First-principles data

According to DFT (r2SCAN), interstitial O in TiAl3 (I4/mmm) (another low site, O next to 1 Ti and 4 Al, 1.83 Å from the nearest ideal Ti site) has a shortest oxygen-titanium distance of 1.96 angstrom and a shortest oxygen-aluminum distance of 2.01 angstrom.

At the DFT (r2SCAN) level, O at a vacancy trap on the Si sublattice of TiSi (titanium monosilicide) (No. 62) (O in 5-fold Ti coordination) shows a shortest oxygen-titanium distance of 1.89 angstrom and a distance from O to the nearest ideal Si lattice site (vacant) of 0.80 angstrom.